Simulation summary

hexagonal gallium(III) nitride, W at the Ga position, net charge +2, electron spin 1/2, roughly Cs local symmetry; HSE; sum of Ga atomic spin populations: 0.10 electrons; sum of N atomic spin populations: 0.20 electrons; sum of W atomic spin populations: 0.70 electrons